Compound  Case  Theory  Remark  Result
amorphous In-Ga-Zn oxide (In:Ga:Zn = 5:1:6)  In atom (with a share of the trapped electrons; neighbours O at 2.25, 2.26, 2.34, 2.34 and 2.43 Å; nearest metal Zn at 2.97 Å; 2.41 Å from the defect) at interstitial H (charge -1; as a hydroxyl; nearest metals Zn at 2.4 Å, In at 2.4 Å, Zn at 2.4 Å, In at 2.5 Å and Zn at 2.9 Å)  r²SCAN ΔSCF  not checked against measurements; a learned potential made the glass; the structure isn't a minimum in HSE06; it may ionize in a larger cell; metals trap two of the electrons, and in HSE06 such forms are almost never as stable as charge +1; without the cell's charged background, about 0.2 eV higher per unit of positive charge  In 3d core-level shift (CLS) from the mean In binding energy in the pristine film -0.73 eV
amorphous In-Ga oxide (In:Ga = 2:1)  In atom (with a share of the trapped electrons; neighbours O at 2.17, 2.20, 2.23 and 2.44 Å; nearest metal In at 2.83 Å; 1.68 Å from the defect) at an O vacancy (charge 0; the missing O was bonded to 2 In and 1 Ga; nearest metals In at 1.7 Å, In at 1.9 Å, Ga at 2.0 Å, In at 3.6 Å and In at 3.8 Å)  LAK ΔSCF on r²SCAN geometries  not checked against measurements; a learned potential made the glass  In 3d core-level shift (CLS) from the mean In binding energy in the pristine film -0.36 eV
amorphous In-Zn mixed oxide with a molar In-to-Zn ratio of 1:5  In atom (with a share of the trapped electrons; neighbours O at 2.06, 2.15 and 2.33 Å; nearest metal Zn at 2.61 Å; 5.18 Å from the defect) at interstitial H (charge -1; as a hydroxyl; nearest metals Zn at 2.3 Å, Zn at 2.3 Å, Zn at 2.5 Å, Zn at 2.5 Å and In at 2.6 Å)  LAK ΔSCF on r²SCAN geometries  not checked against measurements; a learned potential made the glass; it may ionize in a larger cell; metals trap two of the electrons, and in HSE06 such forms are almost never as stable as charge +1; without the cell's charged background, about 0.2 eV higher per unit of positive charge  In 3d core-level shift (CLS) from the mean In binding energy in the pristine film -0.63 eV
alpha-SnO  defect pair of an yttrium-for-tin substitution and an indium-for-tin substitution, charge 0, atom: In with 4 O at 2.33 to 2.36 Å, part of the defect  PBEsol ΔSCF on r²SCAN geometries  such values missed their lab check, which had only other elements  In 3d core-level binding energy shift relative to substitutional In on the Sn site in charge state -1 0.36 eV
amorphous multicomponent oxide with In, Ga and Zn cations in a mole ratio of 2:1:2  In atom (with a share of the trapped electrons; neighbours O at 2.09, 2.16 and 2.19 Å; nearest metal Zn at 2.71 Å; 2.82 Å from the defect) at an O vacancy holding one H (charge -1; as H on metal; the missing O was bonded to 1 Ga and 3 Zn; nearest metals Zn at 1.7 Å, Ga at 2.1 Å, Zn at 2.5 Å, Zn at 2.8 Å and In at 2.8 Å)  LAK ΔSCF on r²SCAN geometries  not checked against measurements; a learned potential made the glass; it may ionize in a larger cell; metals trap two of the electrons, and in HSE06 such forms are almost never as stable as charge +1; without the cell's charged background, about 0.2 eV higher per unit of positive charge  In 3d core-level shift (CLS) from the mean In binding energy in the pristine film -0.08 eV
amorphous In-Ga-Zn oxide (In:Ga:Zn = 2:1:3)  In atom (with a share of the trapped electrons; neighbours O at 2.09, 2.13, 2.30 and 2.39 Å; nearest metal Zn at 2.49 Å; 4.04 Å from the defect) at interstitial H (charge -1; as a hydroxyl; nearest metals In at 2.3 Å, In at 2.5 Å, Zn at 2.5 Å, Zn at 2.6 Å and Zn at 2.7 Å)  HSE06 ΔSCF on r²SCAN geometries  not checked against measurements; a learned potential made the glass; metals trap two of the electrons, and in HSE06 such forms are almost never as stable as charge +1; without the cell's charged background, about 0.2 eV higher per unit of positive charge  In 3d core-level shift (CLS) from the mean In binding energy in the pristine film -0.71 eV
amorphous multicomponent oxide with In, Ga and Zn cations in a mole ratio of 2:1:1  nearest metal to an H on metal at an O vacancy holding two H (charge 0)  HSE06 ΔSCF on r²SCAN geometries  not checked against measurements; a learned potential made the glass; some sites include a lasting rearrangement of the glass  In 3d core-level shift (CLS) averaged over 8 In sites and referenced to the mean In binding energy in the defect-free film 0.21 eV; In 3d BE shift vs. the defect-free film's In mean (lowest of 8 In sites) -0.14 eV
a-InGaZnO4 (cooling rate 3 K/ps)  In atom (with a share of the trapped electrons; neighbours O at 2.26, 2.32, 2.33 and 2.51 Å; nearest metal Zn at 2.93 Å; 1.63 Å from the defect) at an O vacancy (charge 0; the missing O was bonded to 1 In, 1 Ga and 1 Zn; nearest metals Zn at 1.5 Å, In at 1.6 Å, Ga at 2.6 Å, Ga at 3.3 Å and In at 3.7 Å)  LAK ΔSCF on r²SCAN geometries  not checked against measurements; a learned potential made the glass  In 3d core-level shift (CLS) from the mean In binding energy in the pristine film -0.23 eV
amorphous In-Zn mixed oxide with a molar In-to-Zn ratio of 1:2  In atom (with a share of the trapped electrons; neighbours O at 2.13, 2.16, 2.16, 2.22 and 2.25 Å; nearest metal Zn at 2.88 Å; 2.53 Å from the defect) at interstitial H (charge -1; as a hydroxyl; nearest metals Zn at 2.4 Å, In at 2.5 Å, Zn at 2.6 Å, In at 2.7 Å and Zn at 2.7 Å)  r²SCAN ΔSCF  not checked against measurements; a learned potential made the glass; it may ionize in a larger cell; metals trap two of the electrons, and in HSE06 such forms are almost never as stable as charge +1; without the cell's charged background, about 0.2 eV higher per unit of positive charge  In 3d core-level shift (CLS) from the mean In binding energy in the pristine film -0.19 eV
amorphous In-Ga-Zn oxide (In:Ga:Zn = 3:1:1)  In atom (neighbours O at 2.06, 2.13, 2.13, 2.14 and 2.19 Å; nearest metal In at 3.13 Å; 2.26 Å from the defect) at an O vacancy (charge +2; the missing O was bonded to 2 In and 1 Ga; nearest metals Ga at 2.1 Å, In at 2.2 Å, In at 2.3 Å, In at 3.2 Å and Zn at 3.3 Å)  LAK ΔSCF on r²SCAN geometries  not checked against measurements; a learned potential made the glass; includes a lasting rearrangement of the glass; without the cell's charged background, about 0.2 eV higher per unit of positive charge  In 3d core-level shift (CLS) from the mean In binding energy in the pristine film 0.11 eV
amorphous SiO2 on amorphous InGaZnO4 (model 2)  In atom (bonded to 5 O at 2.05 to 2.16 Å; 3.0 Å from the defect's centre; 1.3 Å into the amorphous InGaZnO4 from the interface) at an O vacancy with added H (charge +1; 0.1 Å into the amorphous SiO2 from the interface) in a stack  PBEsol ΔSCF on HSE06 geometries  atoms' shifts narrowly missed their lab check; one small model of the interface; includes a wider rearrangement of the stack  change in the same atom's In 3d binding energy on introducing the defect 0.34 eV; In 3d binding-energy shift excluding final-state screening, vs. the same atom with no defect 0.40 eV; screening part of the defect-induced In 3d core-level shift (same atom, with vs. without the defect) -0.06 eV
amorphous In-Zn mixed oxide with a molar In-to-Zn ratio of 5:1  In atom (neighbours O at 2.04, 2.11, 2.23 and 2.25 Å; H at 1.89 Å; nearest metal In at 3.08 Å; 1.89 Å from the defect) at interstitial H (charge -1; as H on metal; nearest metals In at 1.9 Å, In at 2.0 Å, In at 2.9 Å, Zn at 3.1 Å and Zn at 3.4 Å)  r²SCAN ΔSCF  not checked against measurements; a learned potential made the glass; usually not the lowest form at this charge; without the cell's charged background, about 0.2 eV higher per unit of positive charge  In 3d core-level shift (CLS) from the mean In binding energy in the pristine film 0.13 eV
amorphous In-Zn mixed oxide with a molar In-to-Zn ratio of 2:1  In atom (neighbours O at 2.08, 2.11, 2.17, 2.25 and 2.35 Å; H at 1.81 Å; nearest metal Zn at 3.03 Å; 1.81 Å from the defect) at interstitial H (charge -1; as H on metal; nearest metals In at 1.8 Å, In at 1.8 Å, In at 3.2 Å, In at 3.5 Å and In at 3.6 Å)  LAK ΔSCF on r²SCAN geometries  not checked against measurements; a learned potential made the glass; usually not the lowest form at this charge; includes a lasting rearrangement of the glass; without the cell's charged background, about 0.2 eV higher per unit of positive charge  In 3d core-level shift (CLS) from the mean In binding energy in the pristine film -0.30 eV
a-Al2O3/a-In3GaZn2O8 stack  In atom (bonded to 5 O at 2.06 to 2.31 Å and 1 F at 2.27 Å; bonded to the added F; 6.6 Å into the amorphous In3GaZn2O8 from the other interface) at an O vacancy with added 2 F (charge 0; 6.6 Å into the amorphous In3GaZn2O8 from the interface) in a stack  PBEsol ΔSCF on HSE06 geometries  atoms' shifts narrowly missed their lab check; one small model of the interface; includes a wider rearrangement of the stack  In 3d CLS vs. mean BE inside defect-free a-In3GaZn2O8 0.05 eV; indium 3d chemical shift excluding final-state screening, referred to the average photoemission line inside the amorphous In3GaZn2O8 film without the defect -0.01 eV; ΔBE(In 3d), final-state component, w.r.t. avg. BE inside defect-free a-In3GaZn2O8 0.06 eV
amorphous In-Ga mixed oxide with a molar In-to-Ga ratio of 3:1  In atom (neighbours O at 2.04, 2.05, 2.14 and 2.31 Å; nearest metal Ga at 3.09 Å; 2.71 Å from the defect) at an O vacancy (charge +2; the missing O was bonded to 2 In and 1 Ga; nearest metals Ga at 2.1 Å, In at 2.5 Å, In at 2.7 Å, In at 3.1 Å and In at 3.2 Å)  r²SCAN ΔSCF  not checked against measurements; a learned potential made the glass; without the cell's charged background, about 0.2 eV higher per unit of positive charge  In 3d core-level shift (CLS) from the mean In binding energy in the pristine film 0.73 eV
amorphous In-Ga-Zn oxide (In:Ga:Zn = 1:1:2)  In atom (with a share of the trapped electrons; neighbours O at 2.12, 2.16, 2.30 and 2.32 Å; nearest metal Ga at 2.66 Å; 1.63 Å from the defect) at an O vacancy holding one H (charge -1; as H on metal; the missing O was bonded to 1 In, 1 Ga and 2 Zn; nearest metals In at 1.6 Å, Ga at 1.6 Å, Zn at 2.5 Å, Ga at 2.9 Å and Zn at 2.9 Å)  LAK ΔSCF on r²SCAN geometries  not checked against measurements; a learned potential made the glass; metals trap two of the electrons, and in HSE06 such forms are almost never as stable as charge +1; without the cell's charged background, about 0.2 eV higher per unit of positive charge  In 3d core-level shift (CLS) from the mean In binding energy in the pristine film -0.43 eV
amorphous multicomponent oxide with In, Ga and Zn cations in a mole ratio of 4:1:1  In atom (with a share of the trapped electrons; neighbours O at 2.17, 2.20, 2.23 and 2.37 Å; nearest metal In at 2.81 Å; 2.63 Å from the defect) at interstitial H (charge -1; as a hydroxyl; nearest metals In at 2.6 Å, In at 2.6 Å, In at 2.7 Å, Ga at 3.1 Å and In at 3.1 Å)  LAK ΔSCF on r²SCAN geometries  not checked against measurements; a learned potential made the glass; metals trap two of the electrons, and in HSE06 such forms are almost never as stable as charge +1; includes a lasting rearrangement of the glass; without the cell's charged background, about 0.2 eV higher per unit of positive charge  In 3d core-level shift (CLS) from the mean In binding energy in the pristine film 0.41 eV
amorphous form of In2O3  In atom (neighbours O at 2.07, 2.10, 2.11, 2.22, 2.25 and 2.57 Å; nearest metal In at 3.05 Å), quenched structure 6, no defects  r²SCAN ΔSCF  not checked against measurements; a learned potential made the glass  In 3d core-level shift (CLS) from the mean In binding energy in the pristine film -0.04 eV
amorphous In-Ga-Zn oxide (In:Ga:Zn = 1:3:2)  In atom (neighbours O at 2.07, 2.14, 2.14 and 2.21 Å; H at 1.84 Å; nearest metal Ga at 2.98 Å; 1.84 Å from the defect) at interstitial H (charge -1; as H on metal; nearest metals In at 1.8 Å, In at 2.3 Å, Ga at 2.4 Å, Ga at 2.7 Å and Ga at 3.1 Å)  LAK ΔSCF on r²SCAN geometries  not checked against measurements; a learned potential made the glass; usually not the lowest form at this charge; includes a lasting rearrangement of the glass; without the cell's charged background, about 0.2 eV higher per unit of positive charge  In 3d core-level shift (CLS) from the mean In binding energy in the pristine film -0.16 eV
amorphous Al2O3 on amorphous InGaZnO4  In atom (bonded to 4 O at 2.07 to 2.31 Å and 1 S at 2.46 Å; bonded to the added S; 1.2 Å into the amorphous InGaZnO4 from the interface) at an O vacancy with added S (charge 0; 0.3 Å into the amorphous Al2O3 from the interface) in a stack  PBEsol ΔSCF on HSE06 geometries  atoms' shifts narrowly missed their lab check; one small model of the interface; includes a wider rearrangement of the stack  change in the same atom's In 3d binding energy on introducing the defect -0.15 eV; In 3d binding-energy shift excluding final-state screening, vs. the same atom with no defect 0.02 eV; screening part of the defect-induced In 3d core-level shift (same atom, with vs. without the defect) -0.17 eV
amorphous In-Ga oxide (In:Ga = 1:2)  In atom (neighbours O at 2.05, 2.06, 2.10, 2.18 and 2.27 Å; nearest metal Ga at 3.25 Å; 2.58 Å from the defect) at interstitial H (charge +1; as a hydroxyl; nearest metals Ga at 2.4 Å, In at 2.6 Å, Ga at 3.1 Å, Ga at 3.2 Å and In at 3.2 Å)  r²SCAN ΔSCF  not checked against measurements; a learned potential made the glass; includes a lasting rearrangement of the glass; without the cell's charged background, about 0.2 eV higher per unit of positive charge  In 3d core-level shift (CLS) from the mean In binding energy in the pristine film 0.29 eV
amorphous In-Ga-Zn oxide (In:Ga:Zn = 4:2:3)  In atom (with a share of the trapped electrons; neighbours O at 2.14, 2.22, 2.27 and 2.36 Å; nearest metal In at 2.84 Å; 1.84 Å from the defect) at an O vacancy holding one H (charge -1; as H on metal; the missing O was bonded to 2 In and 1 Ga; nearest metals In at 1.8 Å, In at 1.8 Å, Ga at 2.1 Å, In at 3.1 Å and Ga at 3.2 Å)  LAK ΔSCF on r²SCAN geometries  not checked against measurements; a learned potential made the glass; it may ionize in a larger cell; metals trap two of the electrons, and in HSE06 such forms are almost never as stable as charge +1; without the cell's charged background, about 0.2 eV higher per unit of positive charge  In 3d core-level shift (CLS) from the mean In binding energy in the pristine film -0.16 eV
amorphous multicomponent oxide with In, Ga and Zn cations in a mole ratio of 2:3:1  In atom (with a share of the trapped electrons; neighbours O at 2.21, 2.26, 2.50 and 2.52 Å; nearest metal In at 2.91 Å; 2.82 Å from the defect) at interstitial H (charge -1; as a hydroxyl; nearest metals Ga at 2.3 Å, Ga at 2.3 Å, Ga at 2.7 Å, In at 2.8 Å and In at 2.9 Å)  HSE06 ΔSCF on r²SCAN geometries  not checked against measurements; a learned potential made the glass; metals trap two of the electrons, and in HSE06 such forms are almost never as stable as charge +1; without the cell's charged background, about 0.2 eV higher per unit of positive charge  In 3d core-level shift (CLS) from the mean In binding energy in the pristine film -0.35 eV
amorphous In-Ga mixed oxide with a molar In-to-Ga ratio of 1:1  In atom (with a share of the trapped electrons; neighbours O at 2.15, 2.17, 2.18 and 2.23 Å; nearest metal In at 2.96 Å; 3.28 Å from the defect) at interstitial H (charge -1; as a hydroxyl; nearest metals Ga at 2.4 Å, In at 2.5 Å, In at 2.6 Å, Ga at 3.1 Å and In at 3.2 Å)  HSE06 ΔSCF on r²SCAN geometries  not checked against measurements; a learned potential made the glass; metals trap two of the electrons, and in HSE06 such forms are almost never as stable as charge +1; includes a lasting rearrangement of the glass; without the cell's charged background, about 0.2 eV higher per unit of positive charge  In 3d core-level shift (CLS) from the mean In binding energy in the pristine film 0.09 eV